[r²SCAN+rVV10] BaHfF6 (space group P21212): ρ_calc = 6.70 g/cm³, crystal binding energy relative to isolated atoms = 5.84 eV per atom
[r²SCAN] monoclinic ReMgH8 (space group Cm): average volume per atom = 9 Å³/atom
[GGA-PBE] trigonal Bi3Y5Br6 (space group P31m): formation energy = -1.4 eV per atom
[r²SCAN] AgCdVO4 (space group I-4): bulk modulus B = 42 GPa
[r²SCAN+rVV10] cubic ReCs2I6 (space group Fm-3m): ρ_calc = 5.44 g/cm³, E_compound − E_competing phases = -49 meV atom⁻¹, crystal binding energy relative to isolated atoms = 2.93 eV per atom
[r²SCAN] Li2MgSiO4 (space group P2/m): computed lowest direct bandgap = 5.92 eV
[r²SCAN+U] orthorhombic CoKIO6 (space group Ama2): computed lowest direct bandgap = 1.80 eV
[r²SCAN+U] tetragonal CrFeRb2F6 (space group I4/mmm): formation energy = -2.8 eV per atom